Computed values

Task: estimate the r2SCAN result for InP3Ti4 (P63/mmc).
Answer: bulk elastic modulus 119 GPa

Q: What does r2SCAN+D3(BJ) give for CdO6Sr2U (Fm-3m)?
A: The calculated smallest direct gap is 1.966 eV.

Q: What does r2SCAN give for CrRu3 (Pm-3m) (under uniaxial strain of +1.6% in the [001] direction)?
A: The density is 11.18 g cm⁻³, the average nearest-neighbor distance ⟨dNN⟩ is 2.633 angstrom, the d_min(Ru–first shell) is 2.633 angstrom, the distance from Ru to its farthest first-shell neighbor is 2.662 angstrom and the ⟨ε⊥⟩ is -0.545 %.

Q: What does PET-OMAD-S (machine-learned potential) give for Mg4GaSn5 (P4/mmm)?
A: The Hill shear modulus is 10.82 GPa, the Young's modulus (Voigt–Reuss–Hill average) is 30.18 GPa, the elastic modulus C11 is 73.64 GPa, the elastic modulus C12 is 34.65 GPa, the elastic modulus C13 is 36.05 GPa and the elastic modulus C33 is 67.93 GPa.